First-principles data

In4Ag2Y5 [Pbam, No. 55]
functional: r2SCAN
formation energy from the elements: -0.54 eV atom⁻¹

CdRuGd4 [F-43m, No. 216]
functional: r2SCAN
formation energy from the elements: -0.29 eV atom⁻¹

VMo5Al2 [P-4m2]
functional: r2SCAN
formation energy from the elements: -0.27 eV atom⁻¹

AlAg2PdSc4 [R-3m, No. 166]
functional: r2SCAN
formation energy from the elements: -0.48 eV atom⁻¹

ordered IrSn0.25Si0.75 [Pm, No. 6]
functional: r2SCAN
formation energy from the elements: -0.53 eV atom⁻¹

NpYK2Te4 [P2/m, No. 10]
functional: r²SCAN+rVV10
formation energy from the elements: -1.55 eV atom⁻¹

NbPdAu [Pnma]
functional: r2SCAN
formation energy from the elements: -0.34 eV atom⁻¹

Al3LaSi [I4mm, No. 107]
functional: r2SCAN
formation energy from the elements: -0.40 eV atom⁻¹

Nb2Ti3Ge4 [Pnma, No. 62]
functional: r2SCAN
formation energy from the elements: -0.67 eV atom⁻¹

Cu3PtU2Si4 [P-4m2, No. 115]
functional: r2SCAN
formation energy from the elements: -0.57 eV atom⁻¹

ZrK2TeSe2 [Cmcm, No. 63]
functional: r²SCAN+rVV10
formation energy from the elements: -1.46 eV atom⁻¹

RbCu2ThCl8 [P-1]
functional: r²SCAN+U+rVV10
formation energy from the elements: -1.65 eV atom⁻¹